BaMg4Ge3 [P4/mmm] by PBEsol → D(E) averaged from about 0.2 eV below to about 0.2 eV above E_F 0.183 states/eV per atom, G_VRH 39.93 GPa, Young's modulus (Voigt–Reuss–Hill average) 94.85 GPa, C11 103.4 GPa, C12 23.15 GPa, C13 27.47 GPa
HfZr2Au [No. 123] by r²SCAN → D(E) averaged from about 0.2 eV below to about 0.2 eV above E_F 0.738 states/eV per atom, avg. Fermi velocity v_F 2.807 10⁵ m/s
TaRhNi4 [No. 216], +1.5% biaxial strain in the (001) plane, other dimensions held by LDA → D(E) averaged from about 0.2 eV below to about 0.2 eV above E_F 1.204 states/eV per atom
TaNiSi [No. 12] by HSE06 → D(E) averaged from about 0.2 eV below to about 0.2 eV above E_F 0.325 states/eV per atom
In2Al2NSb3 [No. 115] by r²SCAN+SOC → D(E) averaged from about 0.2 eV below to about 0.2 eV above E_F 0.081 states/eV per atom
Eu2SeTe [No. 59] by LDA → D(E) averaged from about 0.2 eV below to about 0.2 eV above E_F 1.842 states/eV per atom, spin polarization P close to the Fermi level 94.70 %, maximum spin magnetic moment on a single atom 6.763 μB
Pd5GeSi4 [No. 123], on the lattice of Ru5GeSi4 by HSE06 (remark: doubtful) → D(E) averaged from about 0.2 eV below to about 0.2 eV above E_F 0.232 states/eV per atom
PtCu2 [P-62m], on the lattice of NiCu2 by HSE06 → D(E) averaged from about 0.2 eV below to about 0.2 eV above E_F 0.248 states/eV per atom
WRu2Zn [No. 123] by LDA → D(E) averaged from about 0.2 eV below to about 0.2 eV above E_F 0.527 states/eV per atom, avg. Fermi velocity v_F 3.775 10⁵ m/s, direction-averaged Drude plasma frequency 4.443 eV, ħω_p,ab 5.276 eV, intraband plasma energy for polarisation parallel to the c axis 1.881 eV, (ρλ)_avg over directions 12.27 10⁻¹⁶ Ω m²
Ti2WCu [No. 123] by WC → D(E) averaged from about 0.2 eV below to about 0.2 eV above E_F 0.967 states/eV per atom, avg. Fermi velocity v_F 3.296 10⁵ m/s
PtPbAsO6 [No. 149] by r²SCAN → D(E) averaged from about 0.2 eV below to about 0.2 eV above E_F 0.362 states/eV per atom
Mg4IrPtSi2 [P-6m2] by HSE06 → D(E) averaged from about 0.2 eV below to about 0.2 eV above E_F 0.127 states/eV per atom
Hf5Ga2C3 [No. 166], at 8 GPa by HSE06 → D(E) averaged from about 0.2 eV below to about 0.2 eV above E_F 0.208 states/eV per atom
MAX-phase V2GaC, +3% biaxial strain in the (0001) plane by r²SCAN → D(E) averaged from about 0.2 eV below to about 0.2 eV above E_F 0.590 states/eV per atom, energy difference ΔE with respect to the unstrained lattice 20.55 meV atom⁻¹, average in-plane stress (σ_xx + σ_yy)/2 (tensile > 0) 8.864 GPa
MgIr2ZnGa2 [No. 164] by HSE06 → D(E) averaged from about 0.2 eV below to about 0.2 eV above E_F 0.296 states/eV per atom, G_VRH 40.50 GPa, Young's modulus (Voigt–Reuss–Hill average) 111.8 GPa, C11 267.4 GPa, C12 129.7 GPa, C13 95.72 GPa
TaNb [No. 227] by AM05 → D(E) averaged from about 0.2 eV below to about 0.2 eV above E_F 1.355 states/eV per atom, avg. Fermi velocity v_F 5.624 10⁵ m/s
Fe7Al2 [No. 164] by r²SCAN+rVV10 → D(E) averaged from about 0.2 eV below to about 0.2 eV above E_F 0.493 states/eV per atom, spin polarization P close to the Fermi level -39.51 %, maximum spin magnetic moment on a single atom 2.642 μB
VMo2W3 [No. 123], on the lattice of VNb2W3 by vdW-DF3-opt2 → D(E) averaged from about 0.2 eV below to about 0.2 eV above E_F 0.510 states/eV per atom
ZrPdGeSi [No. 31] by PBEsol → D(E) averaged from about 0.2 eV below to about 0.2 eV above E_F 0.255 states/eV per atom, G_VRH 31.10 GPa, Young's modulus (Voigt–Reuss–Hill average) 86.46 GPa, Hill-averaged Poisson ratio 0.390, polycrystalline P-wave velocity 4.745 km/s, transverse elastic wave velocity in the polycrystal 2.015 km/s
In3GaAs2Bi2 [Pmm2], on the lattice of In3GaAs2Sb2 by MS-PBEl → D(E) averaged from about 0.2 eV below to about 0.2 eV above E_F 0.041 states/eV per atom
TiRh5 [No. 65] by r²SCAN → D(E) averaged from about 0.2 eV below to about 0.2 eV above E_F 1.002 states/eV per atom
Mo3W5 [No. 25], on the lattice of Nb3W5 by BLYP → D(E) averaged from about 0.2 eV below to about 0.2 eV above E_F 0.440 states/eV per atom
Pt2AgAu [No. 10], +2% biaxial strain in the (001) plane, other dimensions held by SOGGA → D(E) averaged from about 0.2 eV below to about 0.2 eV above E_F 0.554 states/eV per atom, avg. Fermi velocity v_F 5.578 10⁵ m/s, energy difference ΔE with respect to the unstrained lattice 19.18 meV atom⁻¹, average in-plane stress (σ_xx + σ_yy)/2 (tensile > 0) 9.258 GPa
Mo3Nb [No. 63], on the lattice of Ta3Nb by HSE06 → D(E) averaged from about 0.2 eV below to about 0.2 eV above E_F 0.484 states/eV per atom